{"compound": "a 6-atom Bi cluster on bare β-Si3N4(0001)", "system": "lowest form found, unreacted with the surface", "method": "GGA-PBEsol", "remark": "the same calculation in r2SCAN+rVV10 missed its lab check; a larger cell may hold a lower, longer shape; the surface is metastable, as it has a lower form", "per-atom dissociation energy of the supported cluster into isolated adatoms [eV]": 0.82, "E_(N−1) + E_1 − E_N (adsorbed clusters and isolated adatom) [eV]": 1.52, "binding energy per atom relative to free atoms (positive = bound) [eV]": 3.90, "dissociation energy into adsorbed 4-atom and 2-atom clusters [eV]": 0.40, "dissociation energy into adsorbed 3-atom and 3-atom clusters [eV]": 0.29}
{"compound": "a 2-atom Nb cluster on monolayer MoTe2", "system": "lowest form found, unreacted with the surface", "method": "r²SCAN+rVV10", "remark": "this method missed its lab check; rests on an intact structure that is metastable against reacting with the surface; the flat form isn't level", "per-atom dissociation energy of the supported cluster into isolated adatoms [eV]": 0.74, "E_(N−1) + E_1 − E_N (adsorbed clusters and isolated adatom) [eV]": 1.49, "excess energy per atom relative to the bulk metal [eV]": 3.86, "binding energy per atom relative to free atoms (positive = bound) [eV]": 2.90}
{"compound": "4-atom tin nucleus on the clean GaAs(110) surface", "system": "most stable structure located, not reacted with the substrate", "method": "HSE06+D3(BJ)//r²SCAN+rVV10", "remark": "the same calculation in r2SCAN+rVV10 missed its lab check; the flat form isn't level", "per-atom dissociation energy of the supported cluster into isolated adatoms [eV]": 0.45, "binding energy per atom relative to free atoms (positive = bound) [eV]": 3.18, "dissociation energy into adsorbed 2-atom and 2-atom clusters [eV]": 0.67}
{"compound": "3-atom Nb nanocluster on the CH₃-capped Si(111) surface, one CH₃ per top Si atom", "system": "most stable structure located, not reacted with the substrate", "method": "rev-vdW-DF2", "remark": "the same calculation in r2SCAN+rVV10 missed its lab check; an atom lies within the surface; includes the cost of raising sunken adatoms to the surface; rests on an intact structure that is metastable against reacting with the surface", "per-atom dissociation energy of the supported cluster into isolated adatoms [eV]": 0.24, "E_(N−1) + E_1 − E_N (adsorbed clusters and isolated adatom) [eV]": 1.70}